Calculated properties

According to harmonic transition-state theory on r²SCAN+rVV10//rev-vdW-DF2, the loss of one H atom from adsorbed CH2CH2I to the Pt(111) surface, leaving CH2CHI* and H* (remark: the same calculation in rev-vdW-DF2 missed its lab check on barriers) has a log10 of the forward rate constant in s⁻¹ (200 °C) of 4.2, a log10 of the forward rate constant in s⁻¹ (300 °C) of 5.7, a log10 of the forward rate constant in s⁻¹ (400 °C) of 6.8 and a log10 of the backward rate constant in s⁻¹ (300 °C, per site at unit coverages) of 1.6.
According to r²SCAN on HSE06 geometries, a S–N defect pair (S_{O}–N_{O}) in alpha-quartz silicon(IV) oxide [P3_221] (charge 0, spin 1/2, about C1 symmetry, nucleus: O with 2 Si at 1.61 to 1.62 Å, 3.12 Å from the atom with the most spin) has a quadrupole coupling eQVzz/h of ¹⁷O of -5.23 MHz and a net spin on the atom (in its Voronoi cell) of 0.008 electrons.
According to r²SCAN+rVV10, a surface Hf atom (bonded to 5 O, and to O of the adsorbate; 0.8 Å below the adsorbate-free surface's top heavy atom; one of 2 alike) beside intact adsorbed Si(OEt)4 on clean monoclinic HfO2(001) surface (coverage 0.95 per nm²) (remark: the surface is metastable, as it has a lower form; partly dissociated, with a bond stretched by over 18%; at best metastable, as a reacted form is lower) has a shortest bond length Hf-O of 1.96 Å, a longest bond length Hf-O of 2.26 Å and a bond length Hf-O (to the adsorbate) of 2.15 Å.
According to HISS, a gallium vacancy near the interface of Si3N4 with the two polar faces of Al0.25Ga0.75N (3.2 Å into the Al0.25Ga0.75N from interface 1, the metal face, (0001), of Al0.25Ga0.75N against Si3N4) (remark: one site in one model; the same calculation in HSE06 missed its lab check) has a transition level above valence band of Al0.25Ga0.75N (0/-1) of 2.07 eV, a transition level above valence band of Al0.25Ga0.75N (-1/-2) of 2.43 eV and a transition level above valence band of Al0.25Ga0.75N (-2/-3) of 2.87 eV.
According to r2SCAN meta-GGA, an O atom (bonded to 3 In and 1 Zn at 2.04 to 2.26 Å) in amorphous In-Ga-Zn oxide (In:Ga:Zn = 2:1:3) (defect-free, quenched sample 7) (remark: such values missed their lab check; a learned potential made the glass) has a quadrupole coupling C_Q of ¹⁷O of 3.50 MHz and a field-gradient asymmetry η of 0.76.
According to HSE06 hybrid DFT, a Mn–Ge defect pair (Mn_{Ga}–Ge_{Ga}) in hexagonal gallium mononitride (in its lowest form at each charge) (remark: not checked against measurements) has a transition level above the valence band top at a hydrostatic volume change of -1.5% (+1/0) of 1.263 eV, a transition level above the valence band top at a hydrostatic volume change of +1.5% (+1/0) of 1.173 eV, a transition level above the valence band top at +2% biaxial strain in the (001) plane (+1/0) of 1.154 eV, a transition level above the valence band top at -1% strain under uniaxial stress along [100] in the most favourable orientation (+1/0) of 1.173 eV and a transition level above the valence band top at +1% strain under uniaxial stress along [100] in the most favourable orientation (+1/0) of 1.195 eV.
At the HISS level, an O vacancy near the interface of amorphous SiO2 on β-Ga2O3(-201) (1.7 Å into the β-Ga2O3 from interface 1, at a site bonded to 3 Ga, Fermi level at the VBM of β-Ga2O3, against O2 molecules) (remark: one site in one model; not checked against measurements) shows a formation energy (charge +1) of 0.75 eV and a formation energy (charge 0) of 4.44 eV.
According to r²SCAN ΔSCF on HSE06 geometries, an N atom (bonded to 4 Si at 1.80 to 2.03 Å; 2.0 Å from the defect's centre; 5.5 Å into the amorphous Si3N4 from the other interface) at a Si dangling bond (backed by three N) (charge +1; 6.4 Å into the amorphous Si3N4 from the interface) in a stack of model 2 of the SiO2/Si3N4 interface (remark: atoms' shifts narrowly missed their lab check; one small model of the interface) has a core-level N 1s binding-energy shift (relative to the mean line inside the amorphous Si3N4 without the defect) of 2.03 eV.
According to RPBE//rev-vdW-DF2, N2H4 adsorbed on Ru(10-15) precovered with 1.8 acac per nm² (1.69 nm² cell, acac: acetylacetonate) (remark: the same calculation in rev-vdW-DF2 missed its lab check on clean surfaces; the clean surface's cell may differ in width) has a change in adsorption energy from the clean surface (positive if weaker) of -0.06 eV.
At the r2SCAN meta-GGA level, NiGe (nickel monogermanide) [Pnma] (MnP-type structure, axes b < a < c, in tension along [010], other stresses relaxed) shows a transverse strain (perpendicular to the load and to [100], at 1% tensile strain) of -0.3 %, a transverse strain (perpendicular to the load and to [100], at 2.5% tensile strain) of -0.6 %, a transverse strain (perpendicular to the load and to [100], at 5% tensile strain) of -1.2 %, a transverse strain (perpendicular to the load and to [100], at 7.5% tensile strain) of -1.9 %, a transverse strain (perpendicular to the load and to [100], at 8.8% tensile strain) of -2.2 % and a transverse strain (perpendicular to the load and to [100], at 10% tensile strain) of -2.5 %.
At the LC-ωPBE-D3(BJ)/SMD//B3LYP-D4 with no outer waters and a literature proton hydration energy level, the reaction [TeO(HO2)2(OH)3]⁻(aq) ⇌ [TeO2(HO2)2(OH)2]²⁻(aq) + H⁺(aq) (ligand, in any protonation state: peroxide) (remark: the same calculation in ωB97M-V/SMD missed its lab check; the method's mean absolute error on like measurements is 4.1 log units) shows a pKa at 25 °C of 11.7.
At the r2SCAN meta-GGA level, an O atom (bonded to 3 Ga; 3.08 Å from the defect) at an O vacancy (charge +2; the missing O was bonded to 1 In and 2 Ga; nearest metals In at 2.4 Å, Ga at 2.5 Å, Ga at 2.6 Å, Ga at 2.8 Å and Ga at 3.2 Å) in indium gallium oxide (amorphous, 1 In per 2 Ga) (remark: not checked against measurements; a learned potential made the glass; includes a lasting rearrangement of the glass; without the cell's charged background, about 0.2 eV higher per unit of positive charge; with the core hole its sign may differ) shows an initial-state O 1s binding-energy shift (relative to its element's mean in the defect-free film) of 0.64 eV and an initial-state O 1s binding-energy shift (relative to the same atom without the defect) of 0.29 eV.